bare Pnma-NiSi(010) (shortest cell edge along b), surface Ni atom (bonded to 4 Si, and to C and Pt of the adsorbate; 0.3 Å above the adsorbate-free surface's top heavy atom) beside reacted Pt(MeCp)Me3 (split into C2H6Pt (on Ni and Si), C6H7 (on Ni and Si) and CH3 (on Si)), coverage 0.89 per nm² by RPBE ΔSCF on r²SCAN+rVV10 geometries (remark: its lab check passed, but had no case like this; the thin slab distorts; the surface is metastable, as it has a lower form; its calibration, in a metal, may not carry over; other products may be lower) => core-level Ni 2p3/2 binding energy (from the Fermi level, calibrated to one measured line) 852.84 eV